Computed values

r2SCAN+rVV10 run on Si substituting for Co at the coincidence interface of B20 CoSi(001) with two sheets of graphene, one antisite atom per 0.77 nm², matched at 4:15 surface cells, rotated by 15°, graphene strained by 0.8% and -3% (remark: not checked against measurements; an idealized interface, with no sites tried inside the graphene; r2SCAN probably overstates its magnetism; may not be fully relaxed; the host has moments that may be an artifact; the interface was relaxed in a higher electronic state) finished: segregation energy from a substitutional site in bulk CoSi (negative if bound) (most stable site) = -2.00 eV
r2SCAN run on substitutional P on the Si sublattice at the B20 CoSi(001)/Ta-terminated WC-type TaN(0001) coincidence interface, substituting for Si 1.3 Å from the interface plane, one solute atom per 1.54 nm², matched at 8:21 surface cells, rotated by 0°, TaN strained by -0.5% and -1.5% (remark: not checked against measurements; an idealized interface, with no sites tried inside the TaN; r2SCAN probably overstates its magnetism; the host has moments that may be an artifact; the interface was relaxed in a higher electronic state) finished: segregation energy from a substitutional site in bulk CoSi (negative if bound) = -0.96 eV